Simulation summary

crystal & symmetry & functional & remark & result & experimental value \\
\hline
Tm₂Te₄O₁₁ & C2/c & r²SCAN+rVV10 & 4f levels left out & calculated least direct gap 3.81 eV & - \\
BaN2 & Pa-3 & GGA-PBE & - & formation energy -0.31 eV per atom & BaN2 (C2/c): formation enthalpy -172 kJ/mol, or -0.594 eV/atom \\
ZnCo₂S₄ & C2/m & r²SCAN & - & density 4.71 g/cm³; cohesive energy 3.74 eV/atom & - \\
Y₂Pt₃Ge₃Si₂ & C2 & r²SCAN & - & magnetic moment 0.00 μB per atom & - \\
Mg₂PdPt & P4/mmm & r²SCAN & - & formation energy -0.82 eV per atom & - \\
Rb₂AgFeCl₆ & I4/m & r²SCAN+rVV10 & - & formation energy -1.59 eV per atom & - \\
Ra₃SnO₄(O₂) & Cmmm & PBEsol, harmonic & - & lowest optical phonon at Γ (negative if imaginary) by PBEsol 38 cm⁻¹; highest phonon at Γ without the LO shift by PBEsol 965 cm⁻¹; lowest phonon among the waves that double the cell (negative if imaginary) by PBEsol 27 cm⁻¹; most imaginary phonon (negative, or 0 if there is none) by PBEsol 0 cm⁻¹; top of the phonon spectrum by PBEsol 976 cm⁻¹; mean phonon frequency by PBEsol 240 cm⁻¹ & - \\
SrAgBi & P6₃mc & r²SCAN & - & density 7.41 g/cm³; cohesive energy 3.04 eV/atom; states at Fermi level 0.01 per eV per atom & - \\